compound & space group & system & method & mean nearest neighbour distances (In–O) [Å] & mean nearest neighbour distances (Lu–O) [Å] \\
\hline
Lu$_{0.208}$In$_{1.792}$O$_3$ & Ia$\bar{3}$, #206 & disordered solid solution & r2SCAN & 2.19 & 2.22 \\